* monoclinic WMoO6 (P2_1, No. 4), (001) plane strained biaxially by -2%: PBEsol strain energy per atom 3.357 meV/atom, mean in-plane normal stress in the tension-positive convention -1.568 GPa
* CaCl2 (Pnnm), on the lattice of CaBr2: PBEsol εs 9.7; vs expt.: unstrained CaCl2 (deformed rutile, Pnnm): static permittivity = 10.5